First-principles data

Q: What does HISS give for F_i in a-In-Ga-O (In:Ga = 1:5) (site occupied as fluoride at defect charge -1, F shared by two Ga cations 1.86 and 2.16 Å away, electron chemical potential at the CBM, ½F2 reference state) (remark: a learned potential made the glass; not checked against measurements; one site in one model)?
A: The formation energy in charge state -1 is -3.78 eV.